First-principles data

DFT-PBEsol run on Ba4Pt2ZnCuSb4 (Imm2) finished: volume = 29 Å³ per atom
PET-OMat-S (machine-learned potential) run on LaZnHfAs3 (P21/m) finished: bulk modulus = 67 GPa
DFT (r2SCAN) run on Cu2Ag3 (C2/m) (remark: without LO-TO splitting) finished: highest zone-center phonon = 185 cm⁻¹
PET-MAD-S 1.6 (machine-learned potential) run on CuAl3 (C2/m) finished: volume = 15 Å³ per atom
SOGGA run on BaCa2Zn2 (Cmmm) finished: volume = 32 Å³ per atom
hybrid DFT (HSE06) run on ErCoCu (Imma) (remark: doubtful: it relaxed to a cell whose proportions differ from the given one's by over 8%) finished: magnetic moment = 1.4 μB per atom
PET-MAD-S 1.6 (machine-learned potential) run on Be2CuInS4 (I-42m) finished: shear modulus (Hill average) = 40.35 GPa, Young's modulus (Hill average) = 104.3 GPa, elastic constant C11 = 115.8 GPa, elastic constant C12 = 61.56 GPa, elastic constant C13 = 68.22 GPa, elastic constant C33 = 126.5 GPa
DFT (r2SCAN) run on BaInSb (Cmc21) finished: highest zone-centre vibration of the computed cell = 137.3 cm⁻¹